[PET-OMAD-S (machine-learned potential)] trigonal In3La9O2 (#164), Sn_In center (site 2 of 2), 1/6 substitution: substitution energy = -0.82 eV
[GGA-PBEsol] monoclinic ZnNi8Ir2 (#12): volume = 11.3 Å³ per atom
[HSE] hexagonal BiAgBa (#187), As_Bi center, 12.5% As doping: density of states within about 0.4 eV of the Fermi level = 0.069 states/eV per atom
[r²SCAN+rVV10] tetragonal V2Se (#129): density of states within about 0.4 eV of the Fermi level = 0.752 states/eV per atom
[r²SCAN+D4] delta′-SrSiO3, Se_O center (site 3 of 6), 1/24 substitution (remark: doubtful: it includes the strain energy of another functional's geometry): substitution energy = 5.38 eV
[rev-vdW-DF2] tetragonal Bi2O2Te (#139), Pb_Bi center, 1/10 substitution (remark: doubtful: it includes the strain energy of another functional's geometry): substitution energy = -0.01 eV
[GGA-PBEsol] zinc-blende AlAs (F-43m): static dielectric constant = 11.5; vs measured: static permittivity = 10.06 (zincblende)
[r²SCAN] tetragonal Zn5Ni4Ir (110) (#123), 6.2 Å slab (remark: doubtful: it includes the strain energy of another functional's geometry): surface energy = 1.77 J/m²
[HSE] monoclinic PbC2N2S2 (#15): calculated widest gap near the Fermi level = 3.546 eV, calculated gap between filled and empty levels = 3.546 eV
[r²SCAN] monoclinic SnMg4GeO8 (#8): electron effective mass = 0.34 electron masses
[GGA-PBEsol] tetragonal SnPb4S5 (100) (#87), 13.9 Å slab: surface energy = 0.38 J/m²
[HSE06+D3(BJ)] tetragonal Nb2Te (#129), S_Te center, 1/8 substitution: density of states within about 0.4 eV of the Fermi level = 0.454 states/eV per atom
[HSE] tetragonal Ru5Hf4Y (110) (#123), 4.6 Å slab: density of states within about 0.2 eV of the Fermi level = 0.674 states/eV per atom
[MACE-MPA-0 (machine-learned potential)] hexagonal NbSi2 (0001), 13.1 Å slab: surface energy = 1.96 J/m²
[GGA-PBEsol] tetragonal PdSrTe (110) (#109), 9.4 Å slab: ionization energy = 3.77 eV
[HLE17] K4H3Cl (Cmmm), S substituting for Cl, 1 in 8 (remark: doubtful: differences from other cells or methods may come from unequal k-meshes, smearings or other settings): largest spin moment on one atom = 0.550 μB